Computed values

A substitutional Cr impurity at the Bi site in Aurivillius-phase strontium bismuth tantalate in #36 was studied in r2SCAN with HSE06 band edges (remark: this method missed its lab check on levels), where its zero-phonon line for electron capture in charge state +1 equals 1.89 eV and its lattice relaxation energy for electron capture by the +1 charge state equals 1.26 eV.

Within r2SCAN on HSE06 geometries, a substitutional Ge impurity at the Al site next to a substitutional Zn impurity at the Al site in aluminum nitride (charge -1, spin 1/2, about C1 symmetry, nucleus: Al with 4 N at 1.84 to 1.90 Å, 3.21 Å from the atom with the most spin) (remark: this charge is never the stable one; the isotropic part lacks core polarization) is found to have an a_iso(²⁷Al) of 22.8 MHz and an axial part b of the aluminum-27 hyperfine interaction (A∥ = A_iso + 2b) of 2.11 MHz.

A substitutional Na impurity at the Ga site in beta-gallium oxide (Ga site surrounded by 6 O atoms averaging 2.00 Å away, m_tot(q = +1) = 1 μB, m_tot(q = 0) = 0 μB) was studied in DFT-HSE06 (remark: such values missed their lab check), where its ΔE_rel at q = +1, initial geometry q = 0 equals 1.00 eV, its Huang–Rhys factor in charge state +1, starting from the geometry of charge state 0 equals 27, its energy of the effective phonon mode at charge +1, 1D configuration coordinate for the +1/0 transition equals 30 meV, its ΔE_rel at q = 0, initial geometry q = +1 equals 1.33 eV, its Huang–Rhys factor in charge state 0, starting from the geometry of charge state +1 equals 33 and its energy of the effective phonon mode at charge 0, 1D configuration coordinate for the +1/0 transition equals 35 meV.

An interstitial C atom in zirconium diboride in #191 (in equilibrium with CH₄ and H₂ at 1 bar each, compound phases excluded) was studied in RPBE on rescaled r2SCAN geometries (remark: not checked against measurements), where its log10 of the carbon solubility (atoms per host atom) at 100 °C equals -68.5, its log10 of the carbon solubility (atoms per host atom) at 400 °C equals -35.7 and its log10 of the carbon solubility (atoms per host atom) at 800 °C equals -20.3.

Within r2SCAN ΔSCF, substitutional Al next to substitutional Be in diamond (carbon) (charge -1, atom: Be with 6 C at 1.62 to 1.93 Å and 1 Al at 1.96 Å, part of the defect) (remark: such values missed their lab check, which had only other elements; one k-point can split like atoms by about 0.3 eV; functionals differ on Be's initial-state shifts) is found to have a Be 1s BE shift due to initial-state effects, relative to the Be-on-C defect at q = -2 of 5.47 eV and a final-state component of the Be 1s CLS (vs. Be_C with q = -2) of 0.08 eV.

The band of the antisymmetric Si-O stretch of O bonded to two Si (one mode per cell) at the reacting site after the step O-H* + SiH3(NiPr2) → O-SiH3* + HNiPr2 on α-cristobalite SiO2(101) with 4.9 single silanols per nm² (1.6 nm² cell) was studied in rev-vdW-DF2 (remark: another conformer than in r2SCAN+rVV10; the product may have lower forms), where its avg. bond length (stretching bonds) equals 1.638 Å.

the surface reaction SiCl₄* → SiCl₃* + Cl* on CoSi (100), Co/Si-terminated, carrying 1.9 EtCp per nm² beforehand (lateral cell area: 1.56 nm²) was studied in harmonic transition-state theory on r2SCAN+rVV10//rev-vdW-DF2 (remark: the same calculation in rev-vdW-DF2 missed its lab check on clean surfaces' barriers; any barrier to entering the layer is left out; DFT didn't follow the whole path; the slab's lower magnetic state isn't used; may be too fast, as any rise to the separated fragments isn't counted), where its log10 of the reactive sticking coefficient at 300 °C, neglecting site blocking by the layer equals -2.4.

An In atom (neighbours O at 2.13, 2.13, 2.14, 2.28 and 2.31 Å; nearest metal Zn at 2.97 Å; 2.2 Å from the defect) at an O vacancy with one H 2.0 Å away (charge 0; as H on metal; the missing O was bonded to 2 In and 2 Zn; the metals nearest to the vacant site are Zn at 1.9 Å, In at 2.0 Å, In at 2.2 Å, Zn at 3.0 Å and Zn at 3.3 Å) in amorphous In-Zn oxide (In:Zn = 1:2) was studied in DFT-r2SCAN (remark: a learned potential made the glass; it may ionize in a larger cell; this form is never the stable one in HSE06), where its s contribution to the local spin moment in the PAW sphere equals 0.019 electrons, its l = 1 projected spin population in the atom's PAW augmentation sphere equals 0.019 electrons and its net spin of d character in the atom's projector augmented-wave sphere equals 0.007 electrons.

An O atom (bonded to 2 Ga and 1 Zn; 2.34 Å from the defect) at interstitial H (charge +1; as a hydroxyl; nearest metals Zn at 2.4 Å, Ga at 2.4 Å, Ga at 2.6 Å, Zn at 2.6 Å and Ga at 2.8 Å) in amorphous Ga-Zn oxide (Ga:Zn = 2:1) was studied in HSE06 on r2SCAN geometries (remark: such values missed their lab check; a learned potential made the glass; includes a lasting rearrangement of the glass), where its oxygen-17 quadrupolar coupling C_Q equals 6.12 MHz.

A substitutional In impurity at the Hf site next to an interstitial Cu atom in monoclinic hafnium oxide (charge +1, spin 1/2, about C1 symmetry, nucleus: Cu with 4 O at 1.90 to 1.93 Å, 1 In at 2.51 Å and 1 Hf at 2.58 Å, part of the defect and with the most spin) was studied in PBEsol on HSE06 geometries, where its Voronoi atomic spin population ρ equals 0.519 electrons.

Hf on La's site next to Y on La's site in hexagonal La2O3 in P-3m1 (charge 0, spin 1/2, about C1 symmetry, nucleus: Hf with 6 O at 2.10 to 2.16 Å, part of the defect, 3.78 Å from the atom with the most spin) was studied in r2SCAN on HSE06 geometries (remark: the isotropic part lacks core polarization), where its isotropic component of the ¹⁷⁷Hf hyperfine tensor equals 13.6 MHz and its ¹⁷⁷Hf dipolar HFC A_dip (A∥ = A_iso + 2A_dip) equals 0.28 MHz.

Within PBEsol on HSE06 geometries, the P vacancy next to an interstitial H atom in indium phosphide (charge +1, spin 1/2, about Cs symmetry, nucleus: P with 4 In at 2.55 to 2.60 Å, 2.6 Å from the atom with the most spin) (remark: this charge is never the stable one) is found to have a Voronoi atomic spin population ρ of 0.046 electrons.

Within DFT-HSE06, a substitutional Ga impurity at the Si site next to a substitutional Mg impurity at the Si site in 4H-silicon carbide (4H polytype, charge -1, spin 1, on the hexagonal site of Si and the quasi-cubic site of Si, about C1 symmetry, nucleus: Mg with 4 C at 2.06 to 2.16 Å, part of the defect, 2.11 Å from the atom with the most spin) (remark: the ground state is unsure; the isotropic part lacks core polarization) is found to have an isotropic HFCC of magnesium-25 of 5.24 MHz and a ²⁵Mg axial hyperfine parameter b (A∥ = a + 2b) of 1.83 MHz.

Within DFT-r2SCAN, a Si dangling bond (backed by three Si, a centre of the Pb family) with added H near the interface of HfO2/SiO2 on Si(110) (0.9 Å into the Si from interface 1, the upper (110) face of Si against SiO2) (remark: one site in one model; a lower structure may be missing; the same calculation in HSE06 missed its lab check) is found to have a passivation energy relative to H₂ molecules (negative if exothermic) with the Fermi level at Si midgap of -0.68 eV.

A substitutional Ag impurity at the Zn site next to a substitutional Na impurity at the Zn site in zinc oxide (charge -1, Cs symmetry, atom: the defect's Na, with 4 O as neighbours) was studied in PBEsol at r2SCAN's lattice, where its highest local vibrational mode (LVM) frequency with only this atom allowed to move equals 280 cm-1.

a complex of added hydrogen and a trivalent carbon center (back-bonded to three Si) near the interface in structural model 4 of SiO₂-covered polar-face 4H-SiC (4H-SiC(0001̄) C-face/SiO₂, interface no. 2, 0.9 Å on the semiconductor side) was studied in HISS (remark: one site in one model; a lower structure may be missing; the same calculation in HSE06 missed its lab check), where its energy gain on capture of a free H atom (positive if bound) without change of the charge state 0 equals 4.44 eV, its energy required to remove the bound H as a free atom when the Fermi level lies at the 4H-SiC valence band maximum (VBM) equals 4.44 eV, its E_bind(H) (isolated-atom reference, exothermic positive, E_F at midgap of 4H-SiC) equals 4.44 eV and its H removal energy referenced to the free atom at E_F = E_v + E_g of 4H-SiC (positive if bound) equals 2.95 eV.